First-principles data

rhombohedral Pb<sub>3</sub>SiGe<sub>4</sub> in R3m was studied in PBEsol, where its D(E) averaged from about 0.2 eV below to about 0.2 eV above E<sub>F</sub> equals 0.326 states/eV per atom.